- RbMo3Te3 (0001) (P63/m), 4.6 Å slab: PBE E_vac − E_CBM 4.3 eV
- ordered Zr0.5Ti0.5Si2 (Amm2): LDA electronic density of states near the Fermi level (within about 0.2 eV) 0.228 states/eV per atom